{"formula": "gaseous Sn(vinyl)4", "case": "name: tetravinyltin", "xc": "ωB97M-V//ωB97X-D3(BJ)", "remark": "the ion is at best metastable", "Sn 5p share of the extra electron's orbital in the relaxed anion [%]": 34, "C 2p share of the extra electron's orbital in the relaxed anion [%]": 33, "Sn 5s share of the extra electron's orbital in the relaxed anion [%]": 13, "C 2s share of the extra electron's orbital in the relaxed anion [%]": 10, "share of the extra electron's orbital in the relaxed anion that lies outside the free atoms' occupied shells [%]": 6, "root-mean-square radius of the extra electron's orbital in the relaxed anion [Å]": 2.4}
{"formula": "monoclinic HfO2", "sg": "P21/c", "case": "Mo on Hf's site, charge 0, spin 1, about C1 symmetry, nucleus: O with 1 Mo at 2.13 Å and 3 Hf at 2.14 to 2.25 Å, 2.13 Å from the atom with the most spin", "xc": "HSE06", "principal ¹⁷O hyperfine value (smallest in size) [MHz]": 0.21, "principal ¹⁷O hyperfine value (middle in size) [MHz]": 4.18, "principal ¹⁷O hyperfine value (largest in size) [MHz]": -4.97, "core-polarization part of the isotropic ¹⁷O hyperfine coupling [MHz]": 1.07}
{"formula": "polar orthorhombic (Pca21) HfO2 with Y on 12.5% of the cation sites, Ge on 6.25% of the cation sites and compensating vacancies on 3.12% of the O sites", "case": "stress-free, one quasi-random Hf26Y4Ge2O62 cell, uniform polarization reversal with the polar and spacer layers swapping roles", "xc": "r2SCAN", "remark": "not checked against measurements", "switching barrier [meV per formula unit]": 37.4, "energy of the reversed state relative to the start, with the dopants left in place [meV per formula unit]": 11.8, "spontaneous polarization (half the charge switched along c) [μC/cm²]": 40.1}
{"formula": "bare TiN(100)", "case": "surface N atom (bonded to 5 Ti, and to Hf of the adsorbate; 0.1 Å above the adsorbate-free surface's top heavy atom) beside intact adsorbed Hf(NMe2)4, coverage 0.86 per nm²", "xc": "PBEsol ΔSCF on r2SCAN+rVV10 geometries", "remark": "its lab check passed, but had no case like this", "core-level N 1s binding energy (from the Fermi level, calibrated to one measured line) [eV]": 397.40, "core-level N 1s binding-energy shift (relative to the substrate's own line) [eV]": -0.03}
{"formula": "alpha-quartz silicon dioxide", "case": "silicon-site tin next to an oxygen vacancy, charge +2, atom: Sn with 5 O at 1.88 to 2.44 Å, part of the defect", "xc": "PBEsol ΔSCF on r2SCAN geometries", "remark": "such values missed their lab check, which had only other elements; an unsure alignment; less sure, as charge may have moved towards the hole", "core-level Sn 3d binding-energy shift (relative to Sn on Si's site at charge 0) [eV]": 1.95}
{"formula": "MoSe2/CuBiP2Se6 heterostructure (monolayer on polar monolayer)", "case": "commensurate 2×2/1×1 heterobilayer, strain applied to the polar layer, whose dipole points at MoSe2 on its Cu side", "xc": "rev-vdW-DF2", "remark": "not checked against measurements", "interlayer binding energy [meV/Å²]": 18.56, "interlayer spacing between the facing atomic planes [Å]": 3.290, "electrostatic potential step (vacuum above minus below) [V]": 0.298}
{"formula": "the gas-phase abstraction SiCl(CH3)3 + H → SiCl(CH2)(CH3)2 + H2", "xc": "ωB97X-D3(BJ)", "reaction entropy at 298 K and 1 bar [J/(mol K)]": 33.9, "zero-point contribution to the reaction enthalpy [kJ/mol]": -9.4}
{"formula": "R3m InGaZnO4 with 25% of the In atoms replaced by Ti (3.1×10²¹ cm⁻³)", "case": "ordered uncharged dopants in a crystal with separate gallium and zinc layers, r2SCAN-optimized lattice of the undoped material, spin-orbit effects ignored", "xc": "r2SCAN", "remark": "not checked against measurements; dopant states pin the Fermi level, so the carrier count is an estimate", "Fermi level above the conduction band edge (undoped host with as many electrons in rigid bands) [eV]": 0.814, "density of states at the Fermi level (undoped host with as many electrons in rigid bands) [per eV per cm³]": 1.2e+21}
{"formula": "N-for-Si substitution in a freestanding monolayer of WSi2N4", "xc": "r2SCAN+rVV10", "remark": "not checked against measurements", "formation energy when neutral (from N2 gas and diamond-structure Si) [eV]": 9.54}
{"formula": "Cl-covered Pt(111) at a coverage of 11.2 Cl atoms/nm², starting from the clean surface", "case": "reaction HCl(g) → Cl(surface) + 1/2 H2(g), 0.80 nm² supercell", "xc": "RPBE//r2SCAN+rVV10", "remark": "r2SCAN+rVV10 missed its lab check; a rebuilt layer, which a real surface needn't reach; r2SCAN+rVV10's magnetism here may be an artefact", "mean reaction energy (from zero up to this coverage) [eV]": 0.23}
{"formula": "zinc blende Al0.67Sc0.33N with La on 8.33% of the cation sites", "case": "stress-free, one quasi-random Al28Sc16La4N48 cell", "xc": "r2SCAN+rVV10", "remark": "not checked against measurements", "lattice constant a [Å]": 4.624}
{"formula": "amorphous InGaZnO4 with 6.9 OH per nm²", "case": "Zr atom (in C6H17N2OZr; bonded to 2 N and O, and to 2 O of the surface) of the adsorbed product of the step O-Zr(NEtMe)3* + H2O → O-Zr(NEtMe)2(OH)* + HNEtMe (earlier: Zr(NEtMe)4 binds at O-H and loses NEtMe as HNEtMe), coverage 0.86 per nm²", "xc": "r2SCAN+rVV10", "remark": "one small patch, and a learned potential made the glass; the surface is metastable, as it has a lower form; the product may have lower forms", "shortest bond length Zr-N [Å]": 2.04, "longest bond length Zr-N [Å]": 2.39, "bond length Zr-O [Å]": 2.14, "shortest bond length Zr-O (to the surface) [Å]": 1.95, "longest bond length Zr-O (to the surface) [Å]": 2.03, "height above the adsorbate-free surface's top heavy atom [Å]": -0.3}